First-principles data

HSE06 hybrid DFT predicts that InSiO2(AsO4) (space group C2, monoclinic) has a theoretical band gap of 4.83 eV.